Calculated properties

* trigonal ZrSeTe (space group P3m1, #156), -1.2% biaxial strain in the (0001) plane: r2SCAN+rVV10 strain normal to the (0001) plane 0.653 %
* trigonal VTiHfTe6 (space group P3m1, #156), -1.6% biaxial strain in the (0001) plane: r2SCAN+D3(BJ) strain normal to the (0001) plane 1.342 %